A neutral cadmium-on-zinc antisite in monoclinic magnesium cadmium zinc oxide MgCdZnO3 (C2/m) (36-atom cell, from the pure elements) was studied in PET-OMat-S (machine-learned potential), where its defect formation enthalpy ΔH_f equals 0.95 eV.
monoclinic Pb16Sn8S19BrSe4 (Cm) was studied in HSE06, where its calculated widest gap in the density of states around E_F equals 0.274 eV and its calculated HOMO-LUMO energy gap ΔE_HL equals 0.000 eV.
A neutral Na vacancy in NaPoSe2 (I41/amd) (32-atom cell) was studied in PBEsol, where its DOS within ~0.4 eV of E_F equals 0.206 states/eV per atom.
A (010)-oriented film of magnesium cadmium sulfide Mg5CdS6 (about 11 Å thick ({110} on the underlying cubic axes), with Se for the outermost S) was studied in PBEsol, where its nearest-neighbor distance averaged over all atoms equals 2.544 Å, its vertical height h between the lowest and highest atoms equals 9.796 Å and its nearest-neighbour distance from a substitution site to the rest of the slab equals 2.667 Å.
Within r2SCAN, tetragonal scandium copper silicide ScCu2Si2 (I4/mmm) is found to have a DOS within ~0.4 eV of E_F of 0.233 states/eV per atom.
Within SCAN+rVV10, a neutral missing rhodium atom in cubic intermetallic ZrRhNiIn (F-43m) (32-atom cell, from the pure elements) (remark: doubtful: it includes the strain energy of another functional's geometry) is found to have a defect formation enthalpy ΔH_f of 1.29 eV.
Within LDA, an orthorhombic diindium selenide(001) slab (Cmcm) (12.0 Å film) is found to have a DOS within ~0.2 eV of E_F of 0.225 states/eV per atom.
The (11-20) surface of SrMg2P2 (P-3m1) (8.6 Å film) was studied in HSE12s, where its calculated smallest valence-to-conduction band gap at the same k-point equals 2.190 eV.
A 2D sheet of hexagonal lead monoxide (P63mc) (1 layer) was studied in r²SCAN+rVV10, where its harmonic mean of the directional hole effective masses equals 1.596 m0.
A copper atom occupying a nickel lattice site (next to 4 Ir and 8 Ni) in tetragonal intermetallic IrRhNi2 (P4mm) (1 in 16) was studied in PBEsol (remark: doubtful), where its net spin magnetic moment per cell equals 2.68 μB.
a tetragonal intermetallic Ir3CuZn4(100) slab (I4/mmm) (4.2 Å film) was studied in HSE06, where its calculated VBM–CBM gap equals 0.00 eV.
A 2D sheet of monoclinic ordered HfSe1.2Te0.8 (Cm) (2 layers) was studied in r²SCAN+D3(BJ), where its VBM depth below vacuum equals 5.01 eV.
Within CAM-B3LYP, a neutral missing chromium atom in cubic gold indium chromium sulfide AuInCr4S8 (F-43m) (28-atom cell) is found to have a calculated widest gap in the density of states around E_F of 3.206 eV, a calculated HOMO-LUMO energy gap ΔE_HL of 3.206 eV, a net spin magnetic moment per cell of 18 μB and a maximum atom-resolved spin moment of 3.032 μB.
a triclinic CuZn2P2O8(001) slab (P-1) (18.4 Å film) was studied in vdW-DF-C09 (remark: doubtful: it includes the strain energy of another functional's geometry), where its specific surface energy equals 0.69 J m⁻².
tetragonal intermetallic WPt3Cu2 (P4/mmm) was studied in rMS-RPBEl, where its DOS within ~0.2 eV of E_F equals 0.581 states/eV per atom.
Al substituting for Si in Ti5Si2Bi (Fmmm) (1 in 8) was studied in r2SCAN, where its energy of substitution equals 1.49 eV.